With DFT-r2SCAN, we obtain for Cs2AgVTeS3 (space group Cc) a formation energy of -1.07 eV per atom. Calculations on Au$_3$Cs$_2$Se$_4$ (space group #69) with DFT-PBEsol yield a magnetic moment of 0.00 μB per atom. Calculations on the Ta$_4$Sr$_5$O$_{15}$(10$\bar{1}$3) surface (space group #164) with DFT-r2SCAN yield a surface energy of 1.13 J/m². With DFT-r2SCAN, we obtain for Al$_2$Ga$_2$CuLi$_3$Ge$_8$N$_{16}$ (space group #6) a volume of 10.9 Å³ per atom. Calculations on Al$_2$Ni$_2$NaGe$_2$SbO$_{12}$ (space group #5) with r2SCAN+U yield a bulk modulus of 69 GPa. Calculations on V$_2$Ca$_2$O$_7$ (space group #2) with r2SCAN+rVV10 yield a density of 3.45 g/cm³, an energy above competing phases of -43 meV/atom and a cohesive energy of 6.17 eV/atom. Calculations on Dy$_7$O$_9$F$_3$ (space group #146) with DFT-r2SCAN yield a volume of 14.1 Å³ per atom. With DFT-r2SCAN, we obtain for Ga$_4$Re$_{25}$ (space group #217) a formation energy of 0.04 eV per atom. Calculations on Pd$_2$NiTa (space group #139) with DFT (LDA) yield a bulk modulus of 261 GPa. Calculations on La$_4$O$_4$Te (space group #139) with r2SCAN+D4 yield a bulk modulus of 59 GPa. With r2SCAN+rVV10, we obtain for In$_{17}$GdAs$_6$TeSe$_{35}$ (space group #1) a density of 5.47 g/cm³, an energy above competing phases of 51 meV/atom and a cohesive energy of 3.29 eV/atom. With r2SCAN+rVV10, we obtain for Ge3Te4 (space group R-3m) a shear modulus of 7 GPa and a Young's modulus of 19 GPa.